Simulation summary

Within DFT-PBEsol, Zr5VC2N4 in P-6m2 (remark: without LO-TO splitting) is found to have a top optical phonon of 691 cm⁻¹.
Within r2SCANh, Mg2PAs3 in #36 is found to have a calculated band gap of 1.38 eV.
MoCl3 (molybdenum trichloride) in #167 was studied in DFT-PBEsol, where its lowest optical phonon at the zone centre (negative if imaginary) equals 110.1 cm⁻¹.
Within HISS, CoZnSn2O6 in #146 is found to have a net moment of 0.30 μB per atom.
Pb5C4Ge in #119 was studied in DFT (r2SCAN), where its volume equals 21.2 Å³ per atom.
Within BEEF-vdW, InGaSTe in #164 (ε_biax = -1% in the (0001) plane) is found to have a lowest optical phonon at the zone centre (negative if imaginary) of 17.80 cm⁻¹.
Within HSEsol+SOC, LaY4Cd in P4/mmm is found to have a density of states within about 0.2 eV of the Fermi level of 1.103 states/eV per atom.
Bi2O2Se (bismuth oxyselenide) in #139 (uniaxially strained by +1% along [100]) was studied in DFT (r2SCAN) (remark: without LO-TO splitting), where its top optical phonon equals 430 cm⁻¹.
Rb2TiCl6 (rubidium hexachlorotitanate) in #164 was studied in hybrid DFT (HSE06), where its calculated smallest direct gap equals 3.500 eV.
Within LAK, B2AlInPAs3 in #8 (remark: doubtful: it includes the strain energy of another functional's geometry) is found to have an energy of formation of 0.00 eV per atom.
SrZrAs2O8 in C2/m (at 12 GPa) was studied in DFT (r2SCAN), where its volume equals 12.5 Å³ per atom.
ZnSbI in #63 was studied in HSE06+D3(BJ), where its mean electron mass equals 0.19 electron masses.
Within hybrid DFT (HSE06), Rh5Ni in #123 is found to have an elastic constant C33 of 412.6 GPa, an elastic constant C44 of 198.4 GPa, a Poisson's ratio (Hill average) of 0.257, a longitudinal speed of sound in a polycrystal of 6.356 km/s, a transverse speed of sound in a polycrystal of 3.633 km/s and an elastic Debye temperature of 510.8 K.
Within HSE06+BSE, otavite (CdCO3) in R-3c (at 6 GPa) is found to have a binding energy of the lowest direct exciton of 1.025 eV and a refractive index at 589 nm with excitons of 1.913. Measurements on CdCO3 (otavite, calcite type, R-3c) at ambient pressure find a refractive index of 1.851 (at 589 nm, in the basal plane).
Within DFT-PBEsol, Ca3Sc2Os in #123 is found to have a calculated band gap of 0.00 eV.
Ti4AuZn in P4/mmm was studied in DFT (r2SCAN), where its density of states within about 0.2 eV of the Fermi level equals 0.614 states/eV per atom, its Drude plasma energy (mean over directions) equals 3.204 eV, its Drude plasma energy (in the basal plane) equals 3.358 eV, its Drude plasma energy (along c) equals 2.871 eV, its resistivity times mean free path, ρλ (mean over directions) equals 16.19 10⁻¹⁶ Ω m² and its resistivity times mean free path, ρλ (in the basal plane) equals 14.96 10⁻¹⁶ Ω m².